Crystal & Symmetry & Method & Hole eff. mass (directional harmonic avg.) [mₑ] \\
\hline
Ba2HgP2 & I4/mmm & r2SCAN & 0.446 \\